DFT results

1. Ba2Zn2SbAsF2 (space group P4mm): HSE06 hybrid DFT computed bandgap energy 0.5 eV
2. Rb2BaUTe4 (space group P2/m, No. 10): r²SCAN+rVV10 shifted to the HSE06 gap long-wavelength refractive index 2.30, ε_inf 5.27, n(589 nm) 2.54, long-wavelength Δn 0.162, Δn(589 nm) 0.353, direct-transition absorption onset at α = 1 × 10⁴ cm⁻¹ 2.30 eV
3. YScZn4 (space group Immm): r2SCAN meta-GGA ε2 at 0.5 eV excluding the intraband (Drude) term 57, ε2 at 0.75 eV excluding the intraband (Drude) term 36, ε2 at 1 eV excluding the intraband (Drude) term 20, ε2 at 1.25 eV excluding the intraband (Drude) term 17, ε2 at 1.5 eV excluding the intraband (Drude) term 17, ε2 at 2 eV excluding the intraband (Drude) term 11
4. C12H9FN2O (space group Cc, No. 9): r²SCAN+rVV10 N 2p electron count per atom (filled states) 3.7, occupied N 2p band center relative to the valence band maximum -4.70 eV, F 2p electron count per atom (filled states) 5.3, occupied F 2p band center relative to the valence band maximum -5.75 eV
5. Ca2PbSnS4 (space group P2/m, No. 10): r2SCAN meta-GGA energy separation ΔE to the next valence band 0.92 eV
6. Ca3Cu7Si4 (space group C2/m, No. 12): r2SCAN meta-GGA reflectivity (450 nm) 50 %, reflectivity (550 nm) 53 %, reflectivity (633 nm) 52 %, reflectivity (650 nm) 52 %
7. C8H6N3NaO2 (space group C2/c, No. 15): HSE06 hybrid DFT computed min. direct gap 4.24 eV, computed SOC-corrected band gap 4.06 eV
8. CrGe2F6 (space group C2/c, No. 15): r²SCAN+U+rVV10 electron effective mass for density of states calculations 3.1 mₑ, NC (300 K) 1.4e+20 cm⁻³, energy offset of the next same-spin conduction band 0.76 eV, mh* (DOS) 30 mₑ, valence band effective density of states Nv at 300 K 4.2e+21 cm⁻³, ΔE to next VB (same spin) 0.79 eV